second transition state in the aqueous cleavage of the Ge-O bond of Ge(OH)3-OGe(OH)3 (a cluster model of GeO2) by acid hydrolysis with H3O⁺, 3 further explicit waters, etchant at 1 mol/L, associative path; at this point: H transfer; ωB97M-V/SMD//B3LYP-D4; bond order (Wiberg) of the Ge–O linkage to the departing fragment: 0.51; IAO atomic charge at the Ge centre: 1.75 e; intrinsic atomic orbital (IAO) charge of the departing oxygen: -0.83 e
second intermediate in the aqueous cleavage of the Ge-O bond of GeCl(OH)2-OGeH3 (a cluster model of GeO2) by H2O2 (keeping its O-O bond), 3 further explicit waters, etchant at 1 mol/L, associative path; at this point: adduct; ωB97M-V/SMD//B3LYP-D4; bond order (Wiberg) of the Ge–O linkage to the departing fragment: 0.48; IAO atomic charge at the Ge centre: 1.59 e; intrinsic atomic orbital (IAO) charge of the departing oxygen: -0.78 e
second intermediate in the aqueous cleavage of the Ge-O bond of GeCl(OH)2-OGeH3 (a cluster model of GeO2) by water, 3 further explicit waters, in pure water, associative path; at this point: adduct; ωB97M-V/SMD//B3LYP-D4; bond order (Wiberg) of the Ge–O linkage to the departing fragment: 0.65; IAO atomic charge at the Ge centre: 1.66 e; intrinsic atomic orbital (IAO) charge of the departing oxygen: -0.90 e
third transition state in the aqueous cleavage of the Ge-O bond of Ge(OH)2F-OSiH3 (a cluster model of SiGe's oxide) by F⁻, 3 further explicit waters, etchant at 1 mol/L, associative path; at this point: 2 H transfers; ωB97M-V/SMD//B3LYP-D4; bond order (Wiberg) of the Ge–O linkage to the departing fragment: 0.41; IAO atomic charge at the Ge centre: 1.74 e; intrinsic atomic orbital (IAO) charge of the departing oxygen: -0.92 e